Computed values

crystal	system	method	normal stress (at 0% strain) [GPa]	normal stress (at 3% strain) [GPa]	normal stress (at 6% strain) [GPa]	normal stress (at 9% strain) [GPa]	normal stress (at 12% strain) [GPa]	normal stress (at 15% strain) [GPa]
perfect crystal of hcp Ru	T = 0 K, pulled ⊥ (11-21), fixed transverse lattice, no shear, minimal cell (no slip possible), σ > 0 in tension	PBEsol	0.1	16.6	29.0	37.9	44.0	47.8